Relaxed structures from a DFT study of P on C's site at the Si core of the basal 90° Shockley partial in SiC (P63mc)

They can include metastable forms and reference structures, such as a clean host or a free molecule. Learned potentials proposed many of the starting structures, and made any amorphous part.

The defect in the dipole's cell (C447PSi448, charge +1), relaxed in r2SCAN:
896
Lattice="19.5527 -20.1928 -1.5565 17.7566 20.1928 1.5522 0 0 12.3107" pbc="T T T"
Si 8.971 -2.385 -0.184
C 8.887 -5.502 -0.063
Si 30.386 -2.085 -0.058
C 17.593 -17.959 -0.031
Si 19.384 -17.339 -0.021
C 19.464 -15.447 -0.019
Si 15.963 -14.772 -0.026
Si 21.252 -14.825 -0.017
C 15.982 -12.888 -0.019
C 21.287 -12.924 -0.016
Si 14.217 -12.256 -0.019
Si 19.517 -12.287 -0.016
Si 24.854 -12.318 -0.02
C 14.208 -10.388 -0.015
C 19.52 -10.396 -0.012
C 24.863 -10.406 -0.012
Si 12.431 -9.78 -0.017
Si 17.742 -9.762 -0.012
Si 23.078 -9.769 -0.01
Si 28.432 -9.768 -0.014
C 12.41 -7.909 -0.019
C 17.716 -7.871 -0.008
C 23.063 -7.861 -0.003
C 28.437 -7.836 -0.006
Si 8.881 -7.35 -0.036
Si 14.168 -7.277 -0.011
Si 19.483 -7.244 -0.004
Si 24.842 -7.228 -0.002
Si 30.228 -7.205 -0.015
C 14.126 -5.401 -0.005
C 19.428 -5.355 0.003
C 24.802 -5.324 0.005
C 30.248 -5.274 -0.019
Si 10.641 -4.884 -0.018
Si 5.407 -4.813 -0.023
Si 15.869 -4.746 0.001
Si 21.19 -4.716 0.006
Si 26.584 -4.692 -0.002
Si 32.08 -4.688 -0.018
C 10.65 -3.053 -0.006
C 5.489 -2.927 -0.021
C 15.769 -2.856 0.013
C 21.077 -2.82 0.011
C 26.504 -2.792 0.023
C 32.16 -2.786 -0.029
Si 13.984 -2.252 0.011
Si 3.79 -2.239 0.005
Si 19.257 -2.203 0.013
Si 24.634 -2.16 0.03
C 13.783 -0.364 0.036
C 19.055 -0.317 0.018
C 24.343 -0.271 0.035
C 36.019 -0.301 -0.024
Si 17.239 0.311 0.025
C 4.056 -0.347 0.064
Si 5.934 0.242 0.119
Si 11.99 0.23 0.076
Si 9.406 0.205 1.202
Si 30.003 0.56 1.263
C 8.07 -3.028 1.363
C 8.971 2.095 1.413
C 20.239 -17.98 1.522
C 22.125 -15.468 1.524
C 16.815 -15.425 1.513
Si 23.925 -14.856 1.519
Si 18.594 -14.805 1.518
C 13.333 -12.866 1.518
C 18.628 -12.91 1.522
C 23.956 -12.944 1.521
Si 16.864 -12.272 1.522
Si 22.18 -12.302 1.524
C 11.551 -10.402 1.523
C 16.861 -10.392 1.526
C 22.187 -10.404 1.529
C 27.539 -10.414 1.524
Si 9.773 -9.802 1.521
Si 15.086 -9.767 1.525
Si 20.406 -9.767 1.529
Si 25.757 -9.768 1.528
C 9.763 -7.939 1.51
C 15.06 -7.887 1.527
C 20.383 -7.868 1.535
C 25.753 -7.846 1.536
Si 11.527 -7.319 1.525
Si 16.82 -7.254 1.532
Si 22.156 -7.24 1.537
Si 27.539 -7.205 1.538
C 6.254 -5.457 1.514
C 11.505 -5.46 1.531
C 16.767 -5.369 1.539
C 22.105 -5.344 1.545
Si 8.027 -4.876 1.457
Si 13.238 -4.783 1.534
Si 18.519 -4.728 1.543
Si 23.875 -4.706 1.549
Si 29.354 -4.645 1.523
C 2.887 -2.872 1.536
C 13.164 -2.893 1.548
C 29.363 -2.69 1.502
Si 6.371 -2.359 1.524
Si 11.393 -2.308 1.53
Si 33.113 -2.166 1.509
C 1.348 -0.317 1.54
C 33.382 -0.274 1.479
Si 35.181 0.342 1.511
C 3.359 2.192 1.544
C 30.131 2.401 1.5
Si 5.188 2.794 1.54
Si 10.755 2.757 1.518
Si 31.908 2.947 1.507
C 5.253 4.694 1.533
C 10.691 4.66 1.533
C 31.948 4.819 1.521
Si 7.06 5.304 1.508
Si 12.472 5.316 1.544
Si 28.435 5.478 1.535
C 7.08 7.226 1.527
C 12.446 7.228 1.543
C 17.8 7.25 1.548
C 23.124 7.274 1.549
C 28.428 7.336 1.536
Si 10.657 7.852 1.539
Si 16.014 7.871 1.547
Si 21.345 7.884 1.548
Si 26.653 7.923 1.544
C 10.658 9.772 1.542
C 16.007 9.766 1.545
C 21.33 9.761 1.544
C 26.644 9.781 1.536
Si 14.229 10.404 1.544
Si 19.559 10.394 1.544
Si 24.867 10.385 1.54
C 14.248 12.313 1.545
C 19.571 12.285 1.542
C 24.864 12.251 1.534
Si 16.039 12.93 1.544
Si 21.346 12.897 1.54
C 16.092 14.825 1.543
C 21.387 14.779 1.539
Si 17.89 15.449 1.544
C 18.004 17.346 1.547
Si 16.258 17.996 1.54
C 27.527 -5.274 1.55
C 18.407 -2.834 1.551
C 23.76 -2.804 1.559
Si 27.456 -2.351 1.574
Si 16.604 -2.216 1.554
Si 21.922 -2.188 1.556
C 11.155 -0.419 1.596
C 16.39 -0.33 1.571
C 21.693 -0.302 1.558
Si 3.157 0.301 1.56
Si 14.568 0.287 1.592
Si 19.889 0.324 1.558
Si 24.995 0.443 1.613
C 14.384 2.179 1.557
C 19.732 2.217 1.558
C 24.97 2.301 1.58
Si 16.155 2.822 1.556
Si 21.476 2.859 1.561
Si 26.702 2.966 1.59
C 16.071 4.713 1.55
C 21.404 4.742 1.556
C 26.679 4.829 1.566
Si 17.84 5.355 1.552
Si 23.154 5.395 1.557
C 6.746 -0.524 1.755
P 27.093 -0.218 1.781
C 8.277 -0.527 2.47
Si 8.806 -2.357 2.906
C 30.698 -0.196 2.88
C 17.577 -17.96 3.045
Si 8.88 -7.337 3.044
C 8.876 -5.478 3.019
Si 30.349 -2.077 3.027
Si 32.525 0.384 2.983
C 32.714 2.272 3.043
Si 7.946 2.717 2.971
C 7.958 4.64 3.026
Si 19.374 -17.34 3.055
C 19.458 -15.448 3.058
Si 15.96 -14.774 3.054
Si 21.247 -14.825 3.061
C 15.981 -12.891 3.059
C 21.284 -12.924 3.063
Si 14.214 -12.266 3.061
Si 19.515 -12.289 3.063
Si 24.856 -12.32 3.058
C 14.208 -10.396 3.064
C 19.519 -10.398 3.067
C 24.864 -10.408 3.066
Si 12.433 -9.787 3.061
Si 17.741 -9.764 3.067
Si 23.079 -9.77 3.069
Si 28.432 -9.768 3.065
C 12.416 -7.921 3.059
C 17.715 -7.873 3.071
C 23.062 -7.863 3.076
C 28.436 -7.836 3.076
Si 14.171 -7.278 3.064
Si 19.482 -7.245 3.075
Si 24.841 -7.23 3.078
Si 30.226 -7.203 3.07
C 14.129 -5.402 3.068
C 19.426 -5.355 3.082
C 24.798 -5.327 3.089
C 30.242 -5.271 3.071
Si 5.407 -4.819 3.062
Si 10.614 -4.828 3.051
Si 15.869 -4.744 3.078
Si 21.187 -4.718 3.087
Si 26.577 -4.691 3.116
Si 32.069 -4.68 3.062
C 5.495 -2.941 3.07
C 10.573 -2.934 3.059
C 15.767 -2.851 3.09
C 21.07 -2.823 3.096
C 26.492 -2.788 3.14
C 32.135 -2.773 3.051
Si 3.785 -2.249 3.075
Si 13.976 -2.245 3.093
Si 19.253 -2.201 3.093
Si 24.611 -2.166 3.104
C 3.975 -0.351 3.102
C 13.698 -0.363 3.148
C 19.043 -0.316 3.093
C 24.271 -0.282 3.134
C 36.008 -0.3 3.059
Si 5.769 0.239 3.142
Si 0.511 0.322 3.082
Si 17.242 0.312 3.099
Si 22.482 0.342 3.119
C 6.073 2.129 3.064
C 11.665 2.121 3.09
C 17.073 2.205 3.093
C 22.36 2.236 3.104
Si 2.495 2.829 3.085
Si 13.455 2.784 3.096
Si 18.827 2.842 3.094
Si 24.086 2.907 3.121
Si 34.498 2.879 3.055
Si 29.31 3.033 3.069
C 13.38 4.682 3.086
C 18.745 4.728 3.09
C 24.043 4.78 3.101
C 29.315 4.874 3.067
Si 9.762 5.277 3.067
Si 15.159 5.336 3.089
Si 20.504 5.371 3.092
Si 25.79 5.441 3.099
Si 31.087 5.458 3.065
C 9.761 7.207 3.076
C 15.124 7.24 3.086
C 20.466 7.258 3.087
C 25.774 7.307 3.085
Si 7.98 7.857 3.07
Si 13.334 7.861 3.084
Si 18.685 7.877 3.086
Si 23.997 7.901 3.085
Si 29.315 7.931 3.075
C 13.331 9.77 3.083
C 18.673 9.764 3.083
C 23.984 9.767 3.079
Si 11.552 10.419 3.081
Si 16.899 10.399 3.083
Si 22.211 10.389 3.082
C 11.564 12.348 3.084
C 16.917 12.298 3.082
C 22.216 12.268 3.079
Si 18.699 12.917 3.081
Si 23.988 12.869 3.072
Si 13.363 12.955 3.082
C 18.751 14.807 3.082
C 13.403 14.859 3.082
Si 20.538 15.426 3.081
Si 15.218 15.47 3.08
C 15.321 17.369 3.077
Si 18.912 17.979 3.086
Si 11.82 0.221 3.192
C 27.562 2.418 3.169
Si 27.836 0.65 3.672
Si 8.341 0.213 4.292
Si 29.984 0.553 4.441
C 8.056 -3.006 4.496
C 8.799 2.081 4.502
C 20.235 -17.979 4.593
C 22.124 -15.467 4.597
C 16.811 -15.43 4.593
Si 23.924 -14.854 4.594
Si 18.592 -14.808 4.598
C 13.326 -12.883 4.598
C 18.626 -12.912 4.601
C 23.955 -12.943 4.597
Si 16.861 -12.276 4.601
Si 22.18 -12.301 4.602
C 11.551 -10.404 4.599
C 16.86 -10.394 4.605
C 22.188 -10.402 4.607
C 27.538 -10.415 4.601
Si 9.773 -9.803 4.595
Si 15.085 -9.768 4.602
Si 20.407 -9.766 4.607
Si 25.758 -9.767 4.607
C 9.764 -7.942 4.582
C 15.059 -7.886 4.605
C 20.384 -7.866 4.613
C 25.754 -7.844 4.616
Si 11.526 -7.317 4.588
Si 16.82 -7.253 4.61
Si 22.159 -7.237 4.616
Si 27.54 -7.201 4.622
C 6.255 -5.463 4.595
C 11.504 -5.454 4.583
C 16.766 -5.369 4.617
C 22.107 -5.339 4.626
C 27.526 -5.273 4.641
Si 8.018 -4.867 4.555
Si 13.244 -4.793 4.607
Si 18.518 -4.727 4.622
Si 23.879 -4.696 4.635
Si 29.323 -4.608 4.604
C 2.889 -2.866 4.615
C 13.179 -2.914 4.62
C 18.405 -2.834 4.632
C 29.309 -2.619 4.589
Si 11.412 -2.361 4.63
Si 6.376 -2.299 4.606
Si 16.605 -2.215 4.63
Si 21.919 -2.184 4.642
Si 33.104 -2.165 4.581
C 1.363 -0.318 4.628
C 16.404 -0.329 4.639
C 21.645 -0.304 4.641
C 33.321 -0.27 4.55
Si 14.593 0.289 4.65
Si 19.864 0.325 4.638
Si 35.148 0.344 4.583
C 3.373 2.186 4.627
C 14.4 2.182 4.631
C 19.72 2.218 4.635
C 30.152 2.397 4.593
Si 10.686 2.685 4.602
Si 5.208 2.779 4.624
Si 16.163 2.825 4.632
Si 21.462 2.864 4.638
Si 31.906 2.949 4.593
C 10.658 4.62 4.613
C 5.261 4.684 4.613
C 16.075 4.715 4.628
C 21.398 4.747 4.632
C 26.666 4.848 4.65
C 31.948 4.818 4.602
Si 7.068 5.29 4.587
Si 12.455 5.296 4.621
Si 17.843 5.356 4.629
Si 23.146 5.408 4.631
Si 28.433 5.461 4.62
C 7.082 7.218 4.605
C 12.438 7.217 4.621
C 17.802 7.251 4.626
C 23.12 7.283 4.624
C 28.43 7.324 4.616
Si 10.655 7.853 4.616
Si 16.015 7.871 4.624
Si 21.342 7.887 4.625
Si 26.653 7.918 4.621
C 10.657 9.773 4.619
C 16.007 9.767 4.622
C 21.328 9.763 4.621
C 26.644 9.776 4.613
Si 14.229 10.406 4.62
Si 19.557 10.395 4.622
Si 24.868 10.385 4.616
C 14.248 12.315 4.62
C 19.57 12.285 4.62
C 24.865 12.255 4.611
Si 16.039 12.932 4.62
Si 21.345 12.897 4.618
C 16.09 14.828 4.619
C 21.386 14.777 4.618
Si 17.889 15.451 4.62
C 18 17.35 4.624
Si 16.251 17.998 4.616
C 23.77 -2.796 4.652
Si 27.354 -2.086 4.687
C 6.595 -0.404 4.684
Si 3.184 0.296 4.659
Si 25.063 0.377 4.676
C 24.964 2.278 4.657
Si 26.667 3.001 4.688
C 11.025 -0.532 4.84
C 26.832 -0.246 4.89
C 9.482 -0.553 5.514
Si 8.972 -2.385 5.971
C 30.65 -0.214 6.032
C 17.589 -17.962 6.121
Si 19.381 -17.341 6.132
C 19.462 -15.449 6.135
Si 15.949 -14.788 6.132
Si 21.25 -14.826 6.138
C 15.974 -12.899 6.137
C 21.286 -12.924 6.14
Si 14.211 -12.266 6.135
Si 19.516 -12.288 6.14
Si 24.855 -12.317 6.136
C 14.206 -10.395 6.138
C 19.52 -10.397 6.144
C 24.864 -10.406 6.144
Si 12.431 -9.781 6.137
Si 17.742 -9.763 6.143
Si 23.082 -9.764 6.146
Si 28.433 -9.771 6.142
C 12.41 -7.91 6.135
C 17.716 -7.872 6.148
Si 8.881 -7.35 6.119
Si 14.168 -7.276 6.144
Si 30.23 -7.208 6.136
C 8.887 -5.502 6.092
C 30.252 -5.286 6.127
Si 10.641 -4.884 6.137
Si 5.407 -4.813 6.131
Si 32.075 -4.687 6.134
C 10.651 -3.053 6.149
C 5.489 -2.927 6.133
C 32.153 -2.779 6.12
Si 30.368 -2.109 6.105
C 36 -0.3 6.119
Si 0.499 0.323 6.148
Si 32.504 0.38 6.092
C 11.692 2.123 6.146
C 32.707 2.264 6.13
Si 7.957 2.721 6.09
Si 34.492 2.874 6.139
C 7.962 4.643 6.125
Si 9.763 5.281 6.146
Si 31.071 5.434 6.145
Si 7.98 7.857 6.147
C 23.07 -7.853 6.153
C 28.441 -7.843 6.151
Si 19.483 -7.244 6.152
Si 24.851 -7.214 6.157
C 14.126 -5.401 6.15
C 19.426 -5.354 6.161
C 24.819 -5.301 6.17
Si 15.869 -4.745 6.157
Si 21.187 -4.715 6.167
Si 26.607 -4.639 6.198
C 15.77 -2.854 6.169
C 21.068 -2.819 6.179
Si 13.985 -2.251 6.166
Si 3.79 -2.239 6.16
Si 19.251 -2.2 6.175
Si 24.622 -2.131 6.205
C 13.785 -0.364 6.192
C 4.058 -0.348 6.218
C 19.04 -0.314 6.187
C 24.21 -0.27 6.177
Si 11.991 0.231 6.231
Si 17.232 0.312 6.187
Si 22.466 0.345 6.177
C 6.104 2.138 6.18
C 17.069 2.204 6.176
C 22.347 2.242 6.174
C 27.519 2.35 6.223
Si 2.491 2.831 6.158
Si 13.467 2.796 6.16
Si 18.825 2.841 6.177
Si 24.063 2.935 6.177
Si 29.275 2.955 6.157
C 13.385 4.689 6.161
C 18.745 4.728 6.171
C 24.032 4.801 6.167
C 29.299 4.825 6.153
Si 15.163 5.339 6.164
Si 20.504 5.371 6.172
Si 25.783 5.453 6.181
C 9.761 7.209 6.153
C 15.126 7.241 6.162
C 20.466 7.259 6.166
C 25.771 7.315 6.165
Si 13.336 7.86 6.158
Si 18.685 7.877 6.165
Si 23.994 7.904 6.164
Si 29.315 7.93 6.152
C 13.333 9.768 6.158
C 18.672 9.764 6.161
C 23.983 9.769 6.157
Si 11.554 10.415 6.157
Si 16.898 10.4 6.16
Si 22.21 10.389 6.159
C 11.568 12.339 6.157
C 16.916 12.299 6.159
C 22.215 12.268 6.156
Si 18.698 12.918 6.158
Si 23.989 12.866 6.151
Si 13.364 12.954 6.157
C 18.75 14.809 6.158
C 13.405 14.859 6.153
Si 20.538 15.429 6.159
Si 15.216 15.472 6.155
C 15.316 17.373 6.15
Si 18.912 17.98 6.165
C 26.549 -2.702 6.26
Si 5.935 0.241 6.274
Si 27.141 0.54 6.576
Si 9.406 0.205 7.358
C 8.07 -3.028 7.518
Si 8.027 -4.876 7.612
C 33.364 -0.276 7.621
Si 29.946 0.404 7.635
Si 25.065 0.533 7.622
C 8.971 2.095 7.569
C 20.243 -17.98 7.673
C 22.127 -15.468 7.678
C 16.817 -15.427 7.668
Si 23.926 -14.855 7.674
Si 18.595 -14.805 7.672
C 13.331 -12.871 7.675
C 18.628 -12.91 7.677
C 23.956 -12.944 7.676
Si 16.863 -12.275 7.674
Si 22.181 -12.3 7.679
C 11.551 -10.399 7.676
C 16.861 -10.393 7.679
C 22.19 -10.399 7.684
C 27.539 -10.416 7.679
Si 9.773 -9.8 7.676
Si 15.086 -9.767 7.677
Si 20.407 -9.765 7.684
Si 25.759 -9.765 7.683
C 9.763 -7.938 7.665
C 15.06 -7.887 7.681
C 20.386 -7.865 7.69
C 25.759 -7.841 7.692
Si 11.527 -7.319 7.68
Si 16.82 -7.253 7.687
Si 22.161 -7.233 7.693
Si 27.546 -7.201 7.693
C 6.254 -5.456 7.669
C 11.505 -5.46 7.686
C 16.766 -5.369 7.695
C 22.11 -5.337 7.702
C 27.553 -5.278 7.706
Si 13.237 -4.783 7.689
Si 18.518 -4.727 7.7
Si 23.881 -4.687 7.708
Si 29.38 -4.66 7.682
C 2.886 -2.872 7.689
C 13.164 -2.893 7.704
C 18.403 -2.834 7.712
C 23.765 -2.79 7.727
C 29.452 -2.76 7.674
Si 6.371 -2.359 7.679
Si 11.393 -2.308 7.685
Si 16.602 -2.215 7.712
Si 21.926 -2.181 7.719
Si 33.116 -2.169 7.662
C 1.348 -0.318 7.686
C 16.389 -0.33 7.734
C 21.687 -0.297 7.734
Si 3.157 0.301 7.711
Si 19.887 0.327 7.727
Si 35.17 0.34 7.655
C 3.359 2.192 7.697
C 14.385 2.18 7.714
C 19.729 2.219 7.717
C 30.097 2.295 7.686
C 24.916 2.389 7.727
Si 5.188 2.794 7.694
Si 10.755 2.757 7.673
Si 16.156 2.823 7.714
Si 21.471 2.863 7.718
Si 31.874 2.904 7.676
C 5.253 4.694 7.688
C 10.691 4.66 7.689
C 16.071 4.713 7.707
C 21.401 4.746 7.713
C 31.929 4.788 7.683
C 26.671 4.853 7.723
Si 7.061 5.304 7.663
Si 12.472 5.316 7.699
Si 17.841 5.355 7.709
Si 23.149 5.404 7.715
Si 28.433 5.469 7.69
C 7.08 7.226 7.682
C 12.446 7.227 7.698
C 17.801 7.25 7.704
C 23.121 7.281 7.705
C 28.429 7.33 7.689
Si 10.657 7.852 7.694
Si 16.015 7.871 7.702
Si 21.343 7.886 7.704
Si 26.653 7.925 7.698
C 10.659 9.772 7.697
C 16.006 9.766 7.699
C 21.329 9.763 7.699
C 26.645 9.782 7.691
Si 14.229 10.405 7.698
Si 19.558 10.395 7.699
Si 24.866 10.385 7.695
C 14.247 12.314 7.696
C 19.57 12.286 7.697
C 24.864 12.251 7.689
Si 16.038 12.932 7.696
Si 21.346 12.898 7.695
C 16.089 14.828 7.694
C 21.387 14.779 7.694
Si 17.888 15.451 7.697
C 17.997 17.348 7.699
Si 16.248 17.997 7.689
Si 27.658 -2.107 7.757
C 11.154 -0.419 7.752
Si 14.568 0.287 7.75
Si 26.667 3.001 7.752
C 6.746 -0.524 7.91
C 28.184 -0.25 7.863
C 8.277 -0.527 8.625
Si 8.806 -2.357 9.061
C 30.827 -0.235 9.129
Si 7.946 2.717 9.126
C 17.596 -17.959 9.198
Si 19.384 -17.338 9.209
C 19.463 -15.446 9.211
Si 15.967 -14.768 9.208
Si 21.25 -14.823 9.214
C 15.985 -12.886 9.214
C 21.286 -12.922 9.216
Si 14.218 -12.259 9.212
Si 19.516 -12.287 9.216
Si 24.857 -12.319 9.213
C 14.21 -10.391 9.216
C 19.52 -10.396 9.221
C 24.866 -10.407 9.221
Si 12.433 -9.785 9.215
Si 17.742 -9.763 9.22
Si 23.083 -9.764 9.223
Si 28.434 -9.77 9.219
C 12.416 -7.919 9.214
C 17.716 -7.872 9.225
C 23.072 -7.852 9.23
C 28.442 -7.842 9.228
Si 8.88 -7.337 9.2
Si 14.17 -7.278 9.219
Si 19.483 -7.244 9.229
Si 24.854 -7.212 9.231
Si 30.232 -7.21 9.229
C 8.875 -5.478 9.175
C 14.128 -5.402 9.224
C 19.427 -5.355 9.237
C 24.825 -5.299 9.238
C 30.259 -5.288 9.234
Si 5.407 -4.818 9.218
Si 10.614 -4.828 9.206
Si 15.868 -4.744 9.234
Si 21.189 -4.715 9.241
Si 32.086 -4.694 9.221
Si 26.615 -4.636 9.231
C 5.494 -2.941 9.225
C 10.572 -2.934 9.214
C 15.764 -2.852 9.246
C 32.181 -2.794 9.219
C 26.571 -2.697 9.234
Si 3.784 -2.249 9.229
Si 13.974 -2.245 9.249
Si 24.678 -2.128 9.23
Si 30.414 -2.104 9.204
C 36.022 -0.301 9.199
C 24.424 -0.24 9.228
Si 0.518 0.321 9.229
Si 22.565 0.356 9.248
Si 32.584 0.37 9.176
C 6.073 2.129 9.218
C 11.665 2.121 9.245
C 32.727 2.264 9.206
Si 2.497 2.829 9.238
Si 34.504 2.878 9.212
Si 29.299 3.013 9.222
C 7.958 4.64 9.181
C 13.38 4.682 9.241
C 18.747 4.729 9.249
C 29.31 4.863 9.221
Si 9.762 5.278 9.222
Si 15.16 5.336 9.245
Si 31.083 5.45 9.222
C 9.761 7.207 9.232
C 15.124 7.24 9.241
C 20.467 7.259 9.245
C 25.772 7.32 9.24
Si 7.98 7.857 9.225
Si 13.335 7.861 9.239
Si 18.685 7.877 9.242
Si 23.994 7.905 9.243
Si 29.316 7.935 9.226
C 13.333 9.769 9.238
C 18.672 9.764 9.239
C 23.982 9.77 9.236
Si 11.554 10.418 9.236
Si 16.898 10.4 9.238
Si 22.21 10.39 9.237
C 11.566 12.345 9.238
C 16.916 12.299 9.235
C 22.215 12.269 9.234
Si 18.698 12.918 9.236
Si 23.988 12.869 9.228
Si 13.364 12.953 9.235
C 18.75 14.808 9.235
C 13.406 14.856 9.232
Si 20.537 15.426 9.235
Si 15.219 15.469 9.234
C 15.324 17.369 9.23
Si 18.91 17.979 9.238
C 21.071 -2.821 9.253
Si 19.255 -2.202 9.251
C 3.973 -0.351 9.256
C 13.696 -0.364 9.305
C 19.052 -0.317 9.261
Si 5.768 0.239 9.296
Si 11.819 0.221 9.348
Si 17.247 0.312 9.262
C 17.076 2.205 9.252
C 22.366 2.242 9.261
C 27.549 2.374 9.287
Si 13.455 2.784 9.252
Si 18.83 2.842 9.253
Si 24.079 2.931 9.277
C 24.039 4.8 9.265
Si 20.506 5.371 9.251
Si 25.785 5.459 9.255
Si 27.901 0.557 9.527
Si 8.34 0.213 10.448
Si 30.031 0.564 10.622
C 16.821 -15.423 10.747
Si 23.925 -14.853 10.749
C 9.764 -7.94 10.738
Si 11.526 -7.317 10.744
C 11.504 -5.454 10.739
Si 8.018 -4.866 10.711
C 8.056 -3.006 10.651
C 29.337 -2.623 10.746
Si 33.137 -2.169 10.745
C 33.417 -0.28 10.706
Si 35.196 0.341 10.738
C 8.799 2.081 10.658
Si 31.925 2.957 10.747
Si 7.068 5.29 10.743
C 20.24 -17.977 10.75
C 22.126 -15.466 10.753
Si 18.599 -14.803 10.752
C 13.336 -12.858 10.752
C 18.63 -12.909 10.755
C 23.956 -12.943 10.751
Si 16.866 -12.27 10.754
Si 22.181 -12.3 10.755
C 11.551 -10.399 10.755
C 16.861 -10.39 10.759
C 22.189 -10.401 10.76
C 27.539 -10.415 10.756
Si 9.773 -9.801 10.752
Si 15.086 -9.765 10.757
Si 20.407 -9.764 10.761
Si 25.759 -9.766 10.76
C 15.059 -7.884 10.76
C 20.386 -7.864 10.767
C 25.756 -7.843 10.768
Si 16.82 -7.253 10.764
Si 22.162 -7.234 10.769
Si 27.543 -7.201 10.764
C 6.255 -5.462 10.75
C 16.766 -5.369 10.772
C 22.114 -5.335 10.776
C 27.534 -5.272 10.771
Si 13.244 -4.794 10.763
Si 18.518 -4.728 10.777
Si 23.888 -4.688 10.774
Si 29.336 -4.611 10.758
C 2.89 -2.867 10.771
C 13.178 -2.915 10.776
C 18.404 -2.836 10.786
C 23.796 -2.779 10.778
Si 11.412 -2.362 10.785
Si 6.375 -2.299 10.761
Si 16.605 -2.217 10.785
Si 21.943 -2.186 10.784
Si 27.394 -2.092 10.815
C 6.593 -0.404 10.839
C 1.364 -0.318 10.783
C 16.403 -0.331 10.794
C 21.726 -0.301 10.785
Si 3.184 0.296 10.814
Si 14.593 0.288 10.805
Si 19.904 0.326 10.79
Si 25.184 0.395 10.816
C 3.374 2.187 10.782
C 14.401 2.182 10.786
C 19.733 2.217 10.794
C 24.99 2.285 10.804
C 30.172 2.421 10.75
Si 10.685 2.685 10.757
Si 5.208 2.78 10.779
Si 16.164 2.826 10.788
Si 21.476 2.86 10.797
Si 26.687 3.007 10.805
C 10.658 4.62 10.768
C 5.261 4.684 10.768
C 16.075 4.715 10.783
C 21.403 4.744 10.792
C 31.958 4.827 10.758
C 26.674 4.856 10.786
Si 12.455 5.296 10.776
Si 17.843 5.356 10.785
Si 23.15 5.407 10.796
Si 28.435 5.483 10.763
C 7.082 7.218 10.76
C 12.438 7.216 10.776
C 17.802 7.251 10.782
C 23.121 7.282 10.786
C 28.43 7.34 10.765
Si 10.655 7.852 10.771
Si 16.016 7.871 10.779
Si 21.343 7.887 10.783
Si 26.652 7.925 10.776
C 10.659 9.772 10.774
C 16.007 9.767 10.777
C 21.328 9.764 10.777
C 26.643 9.781 10.769
Si 14.23 10.406 10.776
Si 19.557 10.395 10.777
Si 24.867 10.388 10.772
C 14.248 12.314 10.775
C 19.569 12.285 10.775
C 24.865 12.256 10.766
Si 16.039 12.931 10.774
Si 21.345 12.897 10.774
C 16.092 14.826 10.773
C 21.386 14.778 10.773
Si 17.891 15.45 10.775
C 18.004 17.348 10.777
Si 16.257 17.996 10.769
C 26.958 -0.24 10.899
C 11.023 -0.532 10.995
C 9.481 -0.553 11.67
C 30.833 -0.225 12.14
Si 32.599 0.373 12.229
Si 7.957 2.721 12.245
Si 0.509 0.323 12.31
Si 22.53 0.345 12.333
Si 27.894 0.645 12.29
C 6.103 2.138 12.335
C 11.691 2.122 12.301
C 17.073 2.204 12.33
C 22.374 2.236 12.335
C 32.735 2.27 12.281
C 27.567 2.455 12.335
Si 2.494 2.833 12.314
Si 13.467 2.796 12.315
Si 18.829 2.84 12.33
Si 24.101 2.906 12.333
Si 34.511 2.881 12.291
Si 29.314 3.062 12.281
C 7.962 4.643 12.281
C 13.385 4.689 12.316
C 18.746 4.727 12.326
C 24.048 4.779 12.331
C 29.32 4.897 12.298
Si 9.762 5.281 12.302
Si 15.162 5.339 12.319
Si 20.505 5.369 12.327
Si 25.795 5.442 12.333
Si 31.092 5.469 12.296
C 9.761 7.209 12.309
C 15.126 7.241 12.317
C 20.466 7.258 12.322
C 25.775 7.308 12.32
Si 7.98 7.857 12.303
Si 13.336 7.86 12.314
Si 18.685 7.877 12.32
Si 23.998 7.902 12.321
Si 29.316 7.936 12.306
C 13.333 9.768 12.314
C 18.673 9.764 12.317
C 23.984 9.768 12.313
Si 11.555 10.414 12.315
Si 16.898 10.399 12.316
Si 22.211 10.389 12.315
C 11.57 12.337 12.319
C 16.916 12.299 12.314
C 22.215 12.268 12.312
Si 13.367 12.95 12.316
Si 18.699 12.918 12.314
Si 23.989 12.866 12.307
C 18.751 14.808 12.314
C 13.412 14.851 12.316
Si 20.538 15.429 12.314
Si 15.225 15.466 12.314
C 15.337 17.363 12.312
Si 18.914 17.979 12.321
